DFT results

initially clean Cu(111) with 13.7 S atoms added per nm², recoil ejection of S from the surface, PKA: outermost S with 4 S–Cu bonds to the surface, E_PKA = 7.492 eV, direction: outward normal, cell: 0.66 nm², temperature: 0 K, one trajectory | r2SCAN molecular dynamics | rise of the S (at 127.1 fs) 3.54 Å